When the N–Hf complex (N_{O}–Hf_{Y}) in cubic Y2O3 (space group Ia-3) (charge -1, spin 1/2, on the Y site with 6 O at a mean 2.28 Å, about C1 symmetry, nucleus: Y with 6 O at 2.28 to 2.36 Å, with the most spin) is calculated with HSE06 (remark: hardly checked against measurements for such a metal; the orbital term is left out, and may be large; the isotropic part lacks core polarization), the isotropic ⁸⁹Y hyperfine coupling a is -46.0 MHz and the axial ⁸⁹Y hyperfine coupling b (A∥ = a + 2b) is -2.10 MHz.